Calculated properties

At the HISS level, Ag substituting for Au in Sr2AuGe3 (Fmmm) (1 in 4) shows a mean density of states in a window of roughly ±0.4 eV centred on E$_F$ of 0.141 states/eV per atom.
According to HSE, a neutral Sb vacancy (site 2 of 4) in In4GaAsSb4 (R3m) (30-atom cell) has a mean density of states in a window of roughly ±0.4 eV centred on E$_F$ of 0.098 states/eV per atom.
According to GGA-PBEsol, a substitutional tin impurity at the chromium site (Sn$_{\mathrm{Cr}}$) (site 1 of 2) in Cr$_2$MnGeTe$_6$ (#146) (1 out of 6) has a mean density of states in a window of roughly ±0.4 eV centred on E$_F$ of 0.487 states/eV per atom, a degree of spin polarisation around E$_F$ of 20.43 %, a total spin moment m$_s$ of the cell of 23.46 μ_B and a max. atomic spin moment m$_s$ of 3.343 μ_B.
According to HSEsol, AuCu2InS4 (I-42m) (remark: doubtful: the average over energy may be far from the value at the Fermi level itself, and can even change the other way) has a mean density of states in a window of roughly ±0.4 eV centred on E$_F$ of 0.462 states/eV per atom.
According to LDA, Hg substituting for Al in W6IrAl (Pm-3) (1 in 4) has a mean density of states in a window of roughly ±0.4 eV centred on E$_F$ of 0.770 states/eV per atom.
According to r²SCAN, W substituting for Mo in TiMoCoAl (F-43m) (1 in 8) has a mean density of states in a window of roughly ±0.4 eV centred on E$_F$ of 0.584 states/eV per atom, a degree of spin polarisation around E$_F$ of 9.35 %, a total spin moment m$_s$ of the cell of 31.05 μ_B and a max. atomic spin moment m$_s$ of 1.848 μ_B.
At the r2SCAN+SOC level, a neutral Si-on-Sn antisite (site 4 of 5) in Sn5Ge4Si (Cm) (30-atom cell) shows a mean density of states in a window of roughly ±0.4 eV centred on E$_F$ of 0.060 states/eV per atom.
At the HSE level, a substitutional gallium impurity at the zinc site (Ga$_{\mathrm{Zn}}$) in intermetallic ZnAl$_3$ (#12) (1 out of 9) shows a mean density of states in a window of roughly ±0.4 eV centred on E$_F$ of 0.330 states/eV per atom.
At the GGA-PBEsol level, a substitutional boron impurity at the carbon site (B$_{\mathrm{C}}$) in Yb$_2$CN$_2$O$_2$ (#164) (1 out of 4) shows a mean density of states in a window of roughly ±0.4 eV centred on E$_F$ of 3.056 states/eV per atom.
According to GGA-PBEsol, a neutral Si vacancy (next to 3 Nb, 5 Si, 1 Ta and 1 W) in TaNbWSi6 (Fmm2) (27-atom cell) has a mean density of states in a window of roughly ±0.4 eV centred on E$_F$ of 0.394 states/eV per atom.
At the r2SCAN+SOC level, a neutral magnesium interstitial (Mg$_{\mathrm{i}}$) in strontium magnesium iridium antimonide Sr$_2$MgIr$_4$Sb$_3$ (#115) (30-atom supercell) shows a mean density of states in a window of roughly ±0.4 eV centred on E$_F$ of 0.435 states/eV per atom.
At the optB88-vdW level, Ga substituting for Sn in CuSn2 (Fm-3m) (1 in 16) (remark: doubtful) shows a mean density of states in a window of roughly ±0.4 eV centred on E$_F$ of 0.462 states/eV per atom.
According to HISS, a substitutional zirconium impurity at the scandium site (Zr$_{\mathrm{Sc}}$) in scandium selenide Sc$_2$Se (#194) (1 out of 16) has a mean density of states in a window of roughly ±0.4 eV centred on E$_F$ of 0.901 states/eV per atom.
According to GGA-PBEsol, a neutral missing iron atom (V$_{\mathrm{Fe}}$) (site 2 of 4) in intermetallic Ti$_3$Fe$_8$Al (#160) (36-atom supercell) (remark: doubtful) has a mean density of states in a window of roughly ±0.4 eV centred on E$_F$ of 0.968 states/eV per atom, a degree of spin polarisation around E$_F$ of -4.15 %, a total spin moment m$_s$ of the cell of 27.62 μ_B and a max. atomic spin moment m$_s$ of 1.654 μ_B.
At the HSE level, a substitutional lead impurity at the vanadium site (Pb$_{\mathrm{V}}$) in paramontroseite VO$_2$ (1 out of 8) shows a mean density of states in a window of roughly ±0.4 eV centred on E$_F$ of 0.003 states/eV per atom, a total spin moment m$_s$ of the cell of 5 μ_B and a max. atomic spin moment m$_s$ of 0.842 μ_B.
According to BEEF-vdW, a substitutional palladium impurity at the cobalt site (Pd$_{\mathrm{Co}}$) (site 4 of 7) in intermetallic IrCo$_6$ (#187) (doped with 2.08% palladium) has a mean density of states in a window of roughly ±0.4 eV centred on E$_F$ of 1.038 states/eV per atom, a degree of spin polarisation around E$_F$ of -40.60 %, a total spin moment m$_s$ of the cell of 79.73 μ_B and a max. atomic spin moment m$_s$ of 1.735 μ_B.
According to HSE, a neutral missing strontium atom (V$_{\mathrm{Sr}}$) in strontium calcium platinum silicide Sr$_2$CaPt$_7$Si$_2$ (#12) (36-atom supercell) has a mean density of states in a window of roughly ±0.4 eV centred on E$_F$ of 0.270 states/eV per atom.
According to GGA-PBEsol, a substitutional iron impurity at the cobalt site (Fe$_{\mathrm{Co}}$) in intermetallic Mn$_6$CoPt (#123) (1 out of 4) (remark: doubtful) has a mean density of states in a window of roughly ±0.4 eV centred on E$_F$ of 0.922 states/eV per atom, a degree of spin polarisation around E$_F$ of -4.38 %, a total spin moment m$_s$ of the cell of 8.777 μ_B and a max. atomic spin moment m$_s$ of 2.574 μ_B.
According to r²SCAN, Au substituting for Pt in Ti3Pt (Pm-3n) (1 in 8) has a mean density of states in a window of roughly ±0.4 eV centred on E$_F$ of 1.147 states/eV per atom.
According to mBEEF, a neutral missing iron atom (V$_{\mathrm{Fe}}$) (next to 4 Fe and 4 Mn) in intermetallic MnFe$_3$Co (#107) (25-atom supercell) (remark: doubtful: the cells may be in different spin or electronic states, so their differences needn't come from the stated change) has a mean density of states in a window of roughly ±0.4 eV centred on E$_F$ of 0.643 states/eV per atom, a degree of spin polarisation around E$_F$ of 14.13 %, a total spin moment m$_s$ of the cell of 53.55 μ_B and a max. atomic spin moment m$_s$ of 2.917 μ_B.
According to r²SCAN, Ru$_6$W$_2$SiGe$_3$ (#107) has a mean density of states in a window of roughly ±0.4 eV centred on E$_F$ of 0.442 states/eV per atom and an energy of mixing ΔE$_{mix}$ (reference states: WRu$_3$Si$_2$ and WRu$_3$Ge$_2$, both in space group P4/mmm) of 9.154 meV atom⁻¹.
At the HSE level, LaYSbBi (#160) shows a mean density of states in a window of roughly ±0.4 eV centred on E$_F$ of 0.109 states/eV per atom, a Voigt–Reuss–Hill shear modulus of 33.79 GPa, an E$_{VRH}$ of 84.67 GPa, an elastic constant C$_{11}$ of 100.2 GPa, an elastic constant C$_{12}$ of 29.69 GPa and an elastic constant C$_{13}$ of 41.82 GPa.
According to HSE, intermetallic W$_2$Ru$_5$Ir (#139) has a mean density of states in a window of roughly ±0.4 eV centred on E$_F$ of 0.608 states/eV per atom.
At the r2SCAN-L level, the strontium calcium zirconium nitride Sr$_3$CaZr$_4$N$_8$ (#12) shows a mean density of states in a window of roughly ±0.4 eV centred on E$_F$ of 0.182 states/eV per atom.
At the BLYP level, Sc substituting for Hf in HfCrAl4 (Pmma) (12.5% Sc) shows a mean density of states in a window of roughly ±0.4 eV centred on E$_F$ of 0.575 states/eV per atom, a degree of spin polarisation around E$_F$ of -7.92 %, a total spin moment m$_s$ of the cell of 8.804 μ_B and a max. atomic spin moment m$_s$ of 1.278 μ_B.
According to r²SCAN, ScFe3 (R-3m) has a mean density of states in a window of roughly ±0.4 eV centred on E$_F$ of 0.746 states/eV per atom, a degree of spin polarisation around E$_F$ of -53.15 % and a max. atomic spin moment m$_s$ of 2.637 μ_B.
At the r²SCAN level, the zinc lead tin telluride Zn$_2$PbSnTe$_4$ (#10) shows a mean density of states in a window of roughly ±0.4 eV centred on E$_F$ of 0.219 states/eV per atom.
According to HSE, a substitutional sodium impurity at the strontium site (Na$_{\mathrm{Sr}}$) in intermetallic Sr$_2$Rh$_3$Sn (#166) (1 out of 8) has a mean density of states in a window of roughly ±0.4 eV centred on E$_F$ of 0.387 states/eV per atom.
According to HSE03, a substitutional oxygen impurity at the carbon site (O$_{\mathrm{C}}$) (site 4 of 6) in titanium tantalum aluminum carbide Ti$_2$Ta$_2$AlC$_3$ (#156) (doped with 16.7% oxygen) has a mean density of states in a window of roughly ±0.4 eV centred on E$_F$ of 0.283 states/eV per atom.
According to HSE, a neutral missing calcium atom (V$_{\mathrm{Ca}}$) in intermetallic Ca$_2$AgCu$_3$Sn$_4$ (#115) (30-atom supercell) has a mean density of states in a window of roughly ±0.4 eV centred on E$_F$ of 0.375 states/eV per atom.
At the r²SCAN level, a substitutional carbon impurity at the nitrogen site (C$_{\mathrm{N}}$) in hafnium zirconium nitride HfZr$_2$N (#166) (1 out of 7) shows a mean density of states in a window of roughly ±0.4 eV centred on E$_F$ of 0.878 states/eV per atom.
According to rev-vdW-DF2, ScFe2GeC (Cmcm) has a mean density of states in a window of roughly ±0.4 eV centred on E$_F$ of 0.772 states/eV per atom, a degree of spin polarisation around E$_F$ of -34.70 % and a max. atomic spin moment m$_s$ of 0.747 μ_B.